Simulation summary

Crystal & Space group & System & Theory & Remark & Result \\
\hline
orthorhombic Ca2Ag7 intermetallic & No. 63 & r2SCAN-optimized geometry with lattice parameters b < a < c & LAK & - & Sharvin conductance per unit area through the (001) plane 0.468 ×10¹⁵ S/m²; Sharvin conductance per unit area through the (100) plane 0.446 ×10¹⁵ S/m²; Sharvin conductance per unit area through the (010) plane 0.439 ×10¹⁵ S/m²; Sharvin conductance per unit area through the (110) plane 0.444 ×10¹⁵ S/m²; Sharvin conductance per unit area through the (101) plane 0.458 ×10¹⁵ S/m²; Sharvin conductance per unit area through the (011) plane 0.450 ×10¹⁵ S/m² \\
gaseous SnCl3(SMe) & - & name: trichloro(methanethiolato)tin & binary-encounter-Bethe (BEB) theory on Hartree-Fock orbitals with an ωB97M-V threshold & not checked against measurements & ⟨σ_ion v⟩ for Maxwellian electrons at kT_e = 2 eV 3.4e-16 m³/s; ⟨σ_ion v⟩ for Maxwellian electrons at kT_e = 3 eV 3.2e-15 m³/s; ⟨σ_ion v⟩ for Maxwellian electrons at kT_e = 5 eV 2.3e-14 m³/s; ⟨σ_ion v⟩ for Maxwellian electrons at kT_e = 10 eV 1.3e-13 m³/s \\
bare Cu(111) & - & ordered monolayer of the phosphonic acid C18H39O3P (R-PO(OH)2 → RPO3H* + ½ H2, R = octadecyl), 5.21 molecules per nm², 2 per cell & BEEF-vdW on rev-vdW-DF2 geometries & not checked against measurements & SAM formation energy per molecule vs the unfunctionalized surface and gas-phase precursor (negative if exothermic) -1.71 eV; φ (uncoated substrate) 4.99 eV \\
Ta(NMe2)5 adsorbed on a free monolayer of MoS2, with one top S in 16 missing & - & molecularly adsorbed at 0.72 per nm² & r2SCAN+rVV10 & the gap nearly closes, so it's sensitive to the cell and method & adsorption-induced deformation energy of the surface 0.00 eV; deformation energy of the adsorbate 0.01 eV; interaction energy (E_int) of the distorted fragments, adsorbate and surface -0.89 eV; non-local dispersion part of the adsorption energy -0.70 eV \\
orthorhombic nickel silicide (Ni2Si) & No. 62 & O trapped at a vacancy of Si, 1 Si and 4 Ni around the oxygen atom & r2SCAN & - & nearest O–Si separation 1.70 angstrom; nearest O–Ni separation 1.96 angstrom; O distance to the closest unrelaxed Si site (occupied sites only) 1.54 angstrom; O displacement from the center of the nearest Si vacancy 1.7 angstrom \\
an isolated pair of neutral Zn and Hg atoms & - & lowest electronic state found, classical scattering by the repulsive part of the potential, Hg striking Zn at rest, by laboratory energy & scalar-relativistic r2SCAN & not checked against measurements & stopping cross section due to elastic nuclear collisions at 407 eV 721 eV Å²; stopping cross section due to elastic nuclear collisions at 1220 eV 1390 eV Å²; stopping cross section due to elastic nuclear collisions at 4068 eV 2590 eV Å²; stopping cross section due to elastic nuclear collisions at 12204 eV 4330 eV Å² \\
the aqueous equilibrium [Ce(H2O)9]⁴⁺ + HO2⁻ ⇌ [Ce(HO2)(H2O)7]³⁺ + 2 H2O & - & ligand, in any protonation state: peroxide & ωB97M-V/SMD//B3LYP-D4 with no outer waters & this method missed its lab check; the method's mean absolute error on like measurements is 8.1 log units & log10 of the complex formation constant at 25 °C 30.9; ΔG°_rxn(25 °C) -176.2 kJ/mol \\
AlN(0001), with NH2 on three in four of the top Al atoms and NH3 on the rest & - & methoxo(methyl)bis(methylcyclopentadienyl)hafnium adsorbed, 1.00 nm² cell & transition-state theory on r2SCAN+rVV10 & not checked against measurements; the polar slab has an unscreened field & Arrhenius activation energy of molecular desorption at 250 °C 0.72 eV; log₁₀ of the Arrhenius prefactor for desorption of the intact molecule, in s⁻¹, at 250 °C 18.1; log10 of the rate coefficient for molecular desorption in s⁻¹ at 150 °C 9.5; log10 of the rate coefficient for molecular desorption in s⁻¹ at 250 °C 11.2; log10 of the rate coefficient for molecular desorption in s⁻¹ at 350 °C 12.3; log10 of the rate coefficient for molecular desorption in s⁻¹ at 450 °C 13.0 \\
tetragonal Hf0.5Zr0.5O2 in P42/nmc with Al at 6.25% and Ce at 3.12% of the cation sites and O vacancies at 1.56% of the O sites for charge neutrality & - & cell and ions relaxed to zero stress, single Zr15Hf14Al2CeO63 SQS cell & LDA & the same calculation in r2SCAN+rVV10 missed its lab check; the tetragonal cell is distorted, and is tetragonal only on average & energy relative to the polar o-phase (Pca2_1) -20.8 meV per formula unit \\
the gas-phase dissociative ionization e⁻ + SiMe(OEt)2 → Si(OEt)2 + CH3⁺ + 2 e⁻ & - & - & r2SCAN-D4//ωB97X-D3(BJ) & not checked against measurements & 0 K thermochemical threshold energy 11.95 eV \\
Ag solute at the Σ17 (530)[001] symmetrical tilt GB in bcc Mo & - & solute concentration at the boundary of 1 atom/0.87 nm² & r2SCAN & not checked against measurements & surface segregation energy from a substitutional site in bulk Mo, solute left at its as-cleaved site (negative if bound) -1.53 eV \\
+2 charge state of the peroxide created when holes self-trap in amorphous InGaZnO4 with its density lowered to 5.24 g/cm³ & - & charge +2, as a peroxide ion, with O bonded to Zn at 2.12 Å, Zn at 2.17 Å, In at 2.34 Å, and O bonded to Ga at 1.86 Å, Zn at 1.97 Å & r2SCAN & a learned potential made the glass; the holes would rather be in the valence band & O–O bond length 1.495 angstrom; highest harmonic LVM wavenumber of the defect in a rigid host 837 1/cm; mean q_Bader of that O -0.70 e \\
φ-AgIn2 & I4/mcm & - & r2SCAN & not checked against measurements & a-axis Drude plasma energy squared 68.4 eV²; ħ²ω_p² (Drude, E ∥ c) 64.5 eV² \\
the reaction Mo(NH3)Cl4* → Mo(HCl)(NH2)Cl3* on Mo/N-terminated β-Mo2N(001) & - & - & r2SCAN+rVV10//rev-vdW-DF2 & the same calculation in rev-vdW-DF2 missed its lab check; may include the slab's own magnetism & barrier height from the adsorbed reactant to the transition state 1.49 eV \\
reaction of NbCl5 with CH3OH to form Nb(CH3O)Cl4 and HCl in the gas phase & - & - & transition-state theory with Eckart tunneling on PW6B95-D3(BJ)//ωB97X-D3(BJ) & the same calculation in ωB97M-V missed its lab check on rates & log10 rate constant (cm3 molecule-1 s-1, 100 °C, high-P limit) -14.4; log10 rate constant (cm3 molecule-1 s-1, 200 °C, high-P limit) -14.3; log10 rate constant (cm3 molecule-1 s-1, 300 °C, high-P limit) -14.1; log10 rate constant (cm3 molecule-1 s-1, 400 °C, high-P limit) -14.0 \\
As-for-Si substitution at the (114)[1-10] symmetric tilt grain boundary in WSi2 with the C11b structure & - & solute concentration at the boundary of 1 atom/0.82 nm² & PBEsol & not checked against measurements & solute binding energy at the most stable site relative to a substitutional site in bulk WSi2, negative if bound -0.60 eV \\
NH2 adsorbed on CH2CHCH2-precovered Rh(111) with 3.0 CH2CHCH2 per nm² & - & A = 1.01 nm² & rev-vdW-DF2 & - & total net Bader charge summed over the adsorbate atoms -0.27 e; ΔΦ_ads -0.18 eV; largest harmonic frequency of the adsorbed species 3407 1/cm \\
decomposition of the TaBr adsorbate to Ta and Br adatoms on aluminum-terminated Al3Ta(110) & - & - & RPBE//rev-vdW-DF2 & this method puts whole depositions too far uphill & reaction energy relative to isolated adsorbed species, without coadsorbate interactions 0.83 eV \\
gas-phase reaction Hf(CH3)2Cp2 + HOSiH2OSiH2OH → Hf(OSiH2OSiH2OH)(CH3)Cp2 + CH4 & - & second reactant: a molecular model of a pair of neighbouring silanols; surface modeled: silica & transition-state theory with Eckart tunneling on r2SCAN-D4//ωB97X-D3(BJ) & not checked against measurements; a proton relay through the neighboring OH wasn't searched, and can be far lower & log10 rate constant (cm3 molecule-1 s-1, 100 °C, high-P limit) -17.3; log10 rate constant (cm3 molecule-1 s-1, 200 °C, high-P limit) -17.4; log10 rate constant (cm3 molecule-1 s-1, 300 °C, high-P limit) -17.4; log10 rate constant (cm3 molecule-1 s-1, 400 °C, high-P limit) -17.5 \\
interfacial B in the Ir(111)/N-TiN(111) coincidence interface (N-terminated TiN) & - & most stable site, solute coverage 1 atom per 1.02 nm², 16:13 coincidence cell, 13.9° rotation, TiN strained 0.8% and 0.8% & r2SCAN & an idealized interface, with no sites tried inside the TiN & smallest B-N spacing around the B solute 1.37 angstrom; Bader charge of solute B 1.34 e; Voronoi polyhedral volume of the B solute atom 16.3 Å^3 \\
an isolated pair of neutral He and Ca atoms & - & lowest electronic state found, spin-unrestricted & scalar-relativistic r2SCAN & - & spin-squared expectation value ⟨S²⟩ at 0.05 Å 6.00; spin-squared expectation value ⟨S²⟩ at 0.07 Å 6.00; spin-squared expectation value ⟨S²⟩ at 0.1 Å 6.00; spin-squared expectation value ⟨S²⟩ at 0.125 Å 6.00; spin-squared expectation value ⟨S²⟩ at 0.15 Å 2.12; spin-squared expectation value ⟨S²⟩ at 0.2 Å 2.01 \\
HfO2 & - & recoiling Hf atom, monoclinic baddeleyite structure, axes a < b < c, β = 99°, bonded to 7 O, 192-atom cell at 0 K, kicked about 3° off [100], 33° from pointing at a bonded neighbour, on a line that passes 1.1 Å from the O atom 1.7 Å ahead & r2SCAN molecular dynamics & - & maximum excursion d_max of the primary knock-on atom (PKA) following a recoil of 11.9 eV 1.60 angstrom; maximum excursion d_max of the primary knock-on atom (PKA) following a recoil of 17.2 eV 2.42 angstrom; maximum excursion d_max of the primary knock-on atom (PKA) following a recoil of 20.6 eV 2.60 angstrom; maximum excursion d_max of the primary knock-on atom (PKA) following a recoil of 24.8 eV 2.80 angstrom; maximum excursion d_max of the primary knock-on atom (PKA) following a recoil of 29.7 eV 3.01 angstrom; maximum excursion d_max of the primary knock-on atom (PKA) following a recoil of 35.7 eV 3.22 angstrom \\
the aqueous cleavage of the Si-Si bond of SiHF-Si on an edge of a ten-atom cage cut from silicon and capped with H, as on a (100) face (a cluster model of silicon) by water & - & 3 further explicit waters, in pure water, associative path & ωB97M-V/SMD//B3LYP-D4 & this method missed its lab check; the change with temperature is unreliable & ΔG‡ at 80 °C (maximum rise in G from the reactants or any prior minimum) 82.0 kJ/mol; log10 of the per-bond transition state theory rate in s⁻¹ at 80 °C in pure H2O 0.7; ΔG‡ at 160 °C (maximum rise in G from the reactants or any prior minimum) 95.5 kJ/mol; log10 of the per-bond transition state theory rate in s⁻¹ at 160 °C in pure H2O 1.4 \\
monoclinic As2Se3 & No. 12 & interstitial Ti (Ti_i) & HSE06 & a lower state may be missing; the guest may have taken a host atom's site; less sure for a partly filled d or f shell; this method missed its lab check & trap level E_t − E_v (3+/2+) 0.60 eV; trap depth E_c − E_t (3+/2+) 0.42 eV \\
bulk ZrF4 & C2/c & etch reaction ZrF4(s) + 3 HCl(g) → ZrFCl3(g) + 3 HF(g) & r2SCAN+rVV10 & - & overall reaction energy per atom removed 3.18 eV \\
vacancy-compensated Y-doped Pca2₁ ZrO2, Y on 6.25% of cation sites and vacancies on 1.56% of O sites & - & (001)-oriented film at +2% epitaxial strain, biaxial, one Zr30Y2O63 special quasirandom structure, uniform switching in which polar layers become spacers and vice versa & r2SCAN+rVV10 & not checked against measurements; the path passes a structure below both polar states; the band's highest image may be no saddle & polarization switching barrier 14.2 meV per formula unit \\
reaction Ta(N(CH3)2)3(NH3)* → Ta(HN(CH3)2)(N(CH3)2)2(NH2)* on N-terminated ε-TaN(10-11) & - & - & optB88-vdW//rev-vdW-DF2 & this method puts whole depositions too far uphill & reaction energy relative to isolated adsorbed species, without coadsorbate interactions -0.26 eV \\
aqueous oxidation of the Si-Si bond of Si(OSiH3)3-SiH3 (a cluster model of silicon under its native oxide) by peracetic acid & - & microsolvated by 3 additional H2O, c(etchant) = 1 mol/L, oxidation in multiple steps & PBE0-D3(BJ)/SMD//B3LYP-D4 & this method missed its lab check; the change with temperature is unreliable & log10 of the Eyring rate constant per bond (s⁻¹) at 80 °C and 1 M etchant -0.5 \\
AlMe3 adsorbed on hydroxylated wurtzite ZnO(10-10), with 3.0 terminal OH, 3.0 bridging OH and 3.0 H2O per nm² & - & coverage 0.75 per nm², intact & r2SCAN+rVV10 & a bond of the surface opens & q_ads (Bader, net) 0.01 e; adsorption-induced change in vacuum level, ΔE_vac 0.87 eV \\
4H-SiC & - & Al substituting for Si (AlSi), 4H polytype, charge 0, spin 1/2, on the hexagonal site of Si, about C1 symmetry, nucleus: C with 4 Si at 1.88 to 1.90 Å, 3.01 Å from the atom with the most spin & HSE06 & the cell is far too small for this state; sensitive to the k-mesh & integrated spin magnetization in the atom's Voronoi volume 0.057 electrons; l = 0 projected spin population in the atom's PAW sphere 0.002 electrons; atomic p spin population ρ_p (PAW sphere) 0.036 electrons \\
reaction AlH2(Cp)* → AlH(Cp)* + H* on Al/Ni-terminated NiAl(110) & - & - & harmonic transition-state theory on optB88-vdW//rev-vdW-DF2 & the same calculation in rev-vdW-DF2 missed its lab check on barriers; no saddle, as the path falls straight to the products & log10(k_f/s⁻¹) at 200 °C 11.5; log10(k_f/s⁻¹) at 300 °C 11.6; log10(k_f/s⁻¹) at 400 °C 11.6; log10 of the site-normalized backward rate constant in s⁻¹ at unit coverages, 300 °C 10.8; log10 of the reactive sticking probability at 300 °C 0.0 \\
amorphous In-Ga-Zn-O (In:Ga:Zn = 2:1:2) & - & In atom (neighbours O at 1.97, 2.04, 2.13 and 2.17 Å; nearest metal In at 3.16 Å; 2.5 Å from the defect) at an O vacancy (charge +1; the missing O was bonded to 1 In and 3 Zn; nearest metals Zn at 1.6 Å, Zn at 1.9 Å, In at 2.5 Å, Zn at 3.2 Å and Zn at 3.5 Å) & LAK on r2SCAN geometries & a learned potential made the glass; this form is never the stable one in HSE06 & site-projected s spin magnetisation (PAW sphere) 0.004 electrons; p-electron spin moment of the atom within its PAW sphere 0.006 electrons; on-site d spin population (PAW sphere) 0.006 electrons \\